DFT results

DFT-r2SCAN run on Y₃Ru₂Sn₇ (Cmmm) finished: average imaginary part of the interband relative permittivity (800–2500 nm) = 33
DFT-r2SCAN run on VWN (P4/nmm) finished: average imaginary part of the interband relative permittivity (800–2500 nm) = 43
DFT-r2SCAN run on SrRuPdGe₂ (I4̄m2) finished: average imaginary part of the interband relative permittivity (800–2500 nm) = 21
DFT-r2SCAN run on IrPdSn4 (P4/mmm) finished: average imaginary part of the interband relative permittivity (800–2500 nm) = 26
DFT-r2SCAN run on V3Cr4Mn (P4/mmm) finished: average imaginary part of the interband relative permittivity (800–2500 nm) = 27
DFT-r2SCAN run on Pd8Au2B (Imm2) finished: average imaginary part of the interband relative permittivity (800–2500 nm) = 46
DFT-r2SCAN run on Ti₃Mn₂Ga (P4/mmm) finished: average imaginary part of the interband relative permittivity (800–2500 nm) = 24
DFT-r2SCAN run on ScIr₂ (P6₃/mmc) finished: average imaginary part of the interband relative permittivity (800–2500 nm) = 60
DFT-r2SCAN run on LaTiIr2Al (I-4m2) finished: average imaginary part of the interband relative permittivity (800–2500 nm) = 36
r2SCAN+rVV10 run on BiZr₄Te₃ (Pmmn) finished: average imaginary part of the interband relative permittivity (800–2500 nm) = 21
r2SCAN+rVV10 run on ordered PtTe₀.₅Se₀.₅ (R3m) finished: average imaginary part of the interband relative permittivity (800–2500 nm) = 24
DFT-r2SCAN run on Y₃RhAg₂In₃ (P6̄2m) finished: average imaginary part of the interband relative permittivity (800–2500 nm) = 29
DFT-r2SCAN run on D022 TiAl₃ finished: average imaginary part of the interband relative permittivity (800–2500 nm) = 17
DFT-r2SCAN run on Y₄RhSb (P2₁/m) finished: average imaginary part of the interband relative permittivity (800–2500 nm) = 30
DFT-r2SCAN run on ordered Zr₀.₅Ti₀.₅Ni (R3̄m) finished: average imaginary part of the interband relative permittivity (800–2500 nm) = 41
r2SCAN+rVV10 run on Tb₁₀B₂Br₁₅ (P1̄) finished: average imaginary part of the interband relative permittivity (800–2500 nm) = 6.3